DFT results

| Compound | System | Method | Remark | log10 of the reaction rate per free site (s⁻¹) from the gas phase at 1 Torr and 100 °C | log10 of the reaction rate per free site (s⁻¹) from the gas phase at 1 Torr and 200 °C | log10 of the reaction rate per free site (s⁻¹) from the gas phase at 1 Torr and 300 °C | log10 of the reaction rate per free site (s⁻¹) from the gas phase at 1 Torr and 400 °C |
|---|---|---|---|---|---|---|---|
| OH-terminated α-cristobalite SiO2(101) with 4.9 OH nm⁻² as single silanols | reaction O-Zr(NEtMe)3* + NH2 → O-Zr(NEtMe)2(NMeCHMe)* + NH3 (hydrogen abstraction by a radical; following O-H* + Zr(NEtMe)4 → O-Zr(NEtMe)3* + HNEtMe; the grafted Zr is bonded to one O and one OH of the surface), 1.63 nm² supercell | transition-state theory on r2SCAN+rVV10 | not checked against measurements; depends by tenths of an eV on whether the radical is hydrogen-bonded; depends on whether the radical takes a hydrogen bond; the saddle may be that of another motion | 4.9 | 4.6 | 4.5 | 4.4 |